ordered In₀.₅Al₁.₅BP₃ [P3m1, #156], V(P)× defect (site 6 of 6), 36-atom cell / HSE06 (remark: doubtful) / calculated widest gap near the Fermi level 0.673 eV
ilmenite-type CdSnO₃ / RS-DDH+SOC / calculated widest gap near the Fermi level 3.338 eV / calculated gap between filled and empty levels 3.338 eV [experiment: band gap = 3.07 eV (ilmenite)]
AgCuCdSiTe₄ [I-4, #82] / RS-DDH / calculated widest gap near the Fermi level 0.971 eV / calculated gap between filled and empty levels 0.971 eV
double perovskite Ba₂InSbO₆, Ta(Sb) defect, 1 in 4 / TPSS / calculated widest gap near the Fermi level 1.905 eV / calculated gap between filled and empty levels 1.905 eV